crystal  space group  functional  result
Mg2PdH2  I4/mmm  GGA-PBEsol  total magnetic moment per atom 0.0 μB/atom
Ba3Nb6Si4O26  P-62m  r²SCAN  density ρ 4.55 g/cm³; formation energy with respect to competing phases -14 meV atom⁻¹; cohesive energy of the solid 6.62 eV/atom
half-Heusler HfIrSb  F4̄3m  r2SCAN, of the electrons alone, at long wavelengths  refractive index (RI) 3.764; optical birefringence 0.000
Sr₂LuIn₃O₈  Pmn2₁  r²SCAN  density ρ 7.24 g/cm³; formation energy with respect to competing phases 8 meV atom⁻¹; cohesive energy of the solid 5.29 eV/atom
Li₂ThF₆  Fm3̄m  HSE  theoretical electronic band gap 7.6 eV
lead hafnate  Ima2  r²SCAN  conduction-band density of states effective mass 0.40 m_0; effective electron mass mn* in the direction of lowest mass 0.26 m_0; electron effective mass in the heaviest direction 0.51 m_0; energy separation to the next conduction band at the CBM 1.52 eV; hole DOS mass 0.89 m_0; hole effective mass in the lightest direction 0.48 m_0
Ir₂ZrIn  Fm3̄m  r²SCAN  cohesive energy of the solid 6.23 eV/atom
W₂Ga₅  P4/mbm  r2SCAN+rVV10  ΔEf 0.0 eV/atom